DFT results

crystal  space group  system  functional  remark  result
monoclinic BaTe2F10  C2/c  native fluorine interstitial (F_i)  HSE06  -  E(+1/0) - E_VBM 1.97 eV; E_CBM - E(+1/0) 4.59 eV; E(0/-1) - E_VBM 2.38 eV; E_CBM - E(0/-1) 4.18 eV
m-HfO2  -  fluorine-nitrogen pair (F_O–N_i)  r2SCAN  F_O–N_i can rearrange into a lower defect  E(+4/+3) - E_VBM 0.08 eV; E(+3/+2) - E_VBM 1.06 eV; E(+2/0) - E_VBM 1.43 eV
α-PbO2-type GeO2  Pbcn  substitutional antimony impurity at the germanium site (SbGe)  HSE06  -  E(+1/0) - E_VBM 3.96 eV; E_CBM - E(+1/0) 0.02 eV
alpha-quartz SiO2  -  aluminum-fluorine pair (Al_Si–F_i)  PBE0  Al_Si–F_i can rearrange into a lower defect  E(-1/-2) - E_VBM 3.93 eV
orthorhombic CsTaB2O6  Pmn21  substitutional cerium impurity at the tantalum site (CeTa)  r2SCAN with HSE06 band edges  -  E(+1/0) - E_VBM 1.25 eV; E_CBM - E(+1/0) 3.69 eV; E(0/-1) - E_VBM 1.30 eV; E_CBM - E(0/-1) 3.63 eV; E(-1/-2) - E_VBM 4.35 eV; E_CBM - E(-1/-2) 0.58 eV
orthorhombic Ti3O3N2  Cmcm  native nitrogen interstitial (N_i)  HSE06  further charges may be stable  E(+3/-1) - E_VBM 1.64 eV; E_CBM - E(+3/-1) 1.10 eV
Mg3CdTe4  P-4m2  Mg on Cd's site  DD-RSH-CAM  -  E(+2/0) - E_VBM 0.06 eV; E_CBM - E(+2/0) 3.34 eV
monoclinic ZrO2  P21/c  calcium-calcium pair (CaZr–CaZr)  r2SCAN  the host may rearrange around Ca_Zr–Ca_Zr(-1); the host may rearrange around Ca_Zr–Ca_Zr(-2)  E(-1/-2) - E_VBM 0.47 eV
rhombohedral CdAlAsSe  R3m  selenium on the arsenic site (SeAs)  HSE06  -  E(+1/0) - E_VBM 1.99 eV; E_CBM - E(+1/0) 0.02 eV
monoclinic Ba3Sn2P4  P21/c  substitutional sulfur impurity at the phosphorus site (SP), site 4e at 0.07 0.68 0.2  r2SCAN+rVV10 with HSE06 band edges  further charges may be stable  E(+1/-1) - E_VBM 1.22 eV; E_CBM - E(+1/-1) 0.12 eV
orthorhombic SrCu2GeSe4  Ama2  substitutional antimony impurity at the germanium site (SbGe)  r2SCAN with HSE06 band edges  -  E(+1/0) - E_VBM 0.74 eV; E_CBM - E(+1/0) 0.96 eV; E(0/-1) - E_VBM 1.15 eV; E_CBM - E(0/-1) 0.55 eV
rhombohedral MgAl2Se4  R-3m  substitutional cobalt impurity at the magnesium site (CoMg)  r2SCAN+rVV10 with HSE06 band edges  -  E(+1/0) - E_VBM 0.64 eV; E_CBM - E(+1/0) 1.44 eV; E(0/-1) - E_VBM 1.95 eV; E_CBM - E(0/-1) 0.13 eV
KTbS2  R-3m  interstitial H  DD-RSH-CAM  4f levels left out  E(+1/-1) - E_VBM 2.63 eV; E_CBM - E(+1/-1) 1.32 eV
SbS2  C2/m  Sb vacancy  r2SCAN+rVV10 with HSE06 band edges  further charges may be stable  E(0/-1) - E_VBM 0.16 eV; E_CBM - E(0/-1) 1.19 eV
hexagonal BaHfSi3O9  P-6c2  substitutional potassium impurity at the barium site (KBa)  r2SCAN with HSE06 band edges  further charges may be stable  E(0/-1) - E_VBM 1.33 eV; E_CBM - E(0/-1) 5.15 eV
monoclinic InAl2As3  Cc  arsenic on the indium site (AsIn)  r2SCAN+rVV10 with HSE06 band edges  -  E(+2/+1) - E_VBM 0.42 eV; E_CBM - E(+2/+1) 1.62 eV; E(+1/0) - E_VBM 0.86 eV; E_CBM - E(+1/0) 1.18 eV; E(0/-1) - E_VBM 1.93 eV; E_CBM - E(0/-1) 0.10 eV
rhombohedral ordered Mg0.5Cd0.5O  R-3m  substitutional chlorine impurity at the oxygen site (ClO)  HSE06  -  E(+1/0) - E_VBM 2.92 eV; E_CBM - E(+1/0) 0.02 eV
Au3ScO6  P-1  O vacancy, site 2i at 0.32 0.65 0.67  DD-RSH-CAM  -  E(0/-1) - E_VBM 2.45 eV; E_CBM - E(0/-1) 0.91 eV
Ba3HfF10  Cmcm  F vacancy, site 8f at 0 0.4 0.04  DD-RSH-CAM  -  E(+1/0) - E_VBM 10.32 eV; E_CBM - E(+1/0) 2.24 eV; E(0/-1) - E_VBM 11.22 eV; E_CBM - E(0/-1) 1.33 eV
ZrSiO4  I41/amd  Y on Zr's site next to interstitial H  PBE0  -  E(0/-2) - E_VBM 5.47 eV
Ag2HgI4  P-42m  Hg vacancy  HSE06  further charges may be stable  E(0/-1) - E_VBM 0.79 eV; E_CBM - E(0/-1) 1.24 eV; E(-1/-2) - E_VBM 1.05 eV; E_CBM - E(-1/-2) 0.98 eV
CsNaTe  P4/nmm  Sr on Cs's site  HSE06  -  E(+1/0) - E_VBM 2.84 eV; E_CBM - E(+1/0) 0.06 eV
AgTaS3  Cmcm  Sr on Ag's site  r2SCAN with HSE06 band edges  -  E(+1/0) - E_VBM 0.36 eV; E_CBM - E(+1/0) 0.03 eV
Cd3BeTe4  P-43m  I on Te's site  r2SCAN+rVV10 with HSE06 band edges  -  E(+1/-1) - E_VBM 1.91 eV; E_CBM - E(+1/-1) 0.19 eV
monoclinic RbLiMoO4  Cc  rubidium vacancy (VRb)  HSE06  further charges may be stable  E(0/-1) - E_VBM 0.69 eV; E_CBM - E(0/-1) 5.45 eV
trigonal SrSnTeO6  P312  strontium vacancy (VSr)  r2SCAN with HSE06 band edges  -  E(-1/-2) - E_VBM 1.72 eV; E_CBM - E(-1/-2) 2.87 eV
Ba2CaAl2P4  C2/m  Al vacancy  r2SCAN+rVV10 with HSE06 band edges  -  E(+1/-1) - E_VBM 0.25 eV; E_CBM - E(+1/-1) 0.76 eV
beta-Si3N4  P63/m  aluminum-magnesium pair (AlSi–MgSi)  PBE0  -  E(0/-1) - E_VBM 0.90 eV; E(-1/-2) - E_VBM 1.75 eV; E(-2/-3) - E_VBM 2.94 eV
monoclinic Ba(N3)2  P21/m  substitutional sulfur impurity at the nitrogen site (SN), site 2e at 0.78 0.25 0.58  HSE06  -  E(+1/0) - E_VBM 2.14 eV; E_CBM - E(+1/0) 2.95 eV; E(0/-1) - E_VBM 2.93 eV; E_CBM - E(0/-1) 2.16 eV
double perovskite La2MgTiO6  -  magnesium on the lanthanum site (MgLa)  r2SCAN with HSE06 band edges  further charges may be stable  E(+1/-1) - E_VBM 0.90 eV; E_CBM - E(+1/-1) 4.04 eV
arsenopyrite-type RuSbS  -  substitutional fluorine impurity at the sulfur site (FS)  r2SCAN with HSE06 band edges  -  E(+1/0) - E_VBM 0.61 eV; E_CBM - E(+1/0) 0.93 eV; E(0/-1) - E_VBM 0.89 eV; E_CBM - E(0/-1) 0.65 eV
monoclinic Ba3Sb2S7  C2/c  antimony vacancy (VSb), site 8f at 0.23 0.03 0.99  HSE06  further charges may be stable  E(+1/-1) - E_VBM 1.50 eV; E_CBM - E(+1/-1) 1.28 eV